[MACE-MPA-0 (machine-learned potential)] InNi2Pt2Sc2Zn [P-4m2]: Voigt–Reuss–Hill shear modulus = 28.23 GPa, Hill-averaged Young's modulus = 79.07 GPa, highest phonon frequency at q = 0 for the cell used in the calculation = 246.9 cm-1, Poisson's ratio (Voigt–Reuss–Hill average) = 0.400, longitudinal wave speed cL in a polycrystal = 4.098 km s⁻¹, speed of sound (shear waves, polycrystal) = 1.671 km s⁻¹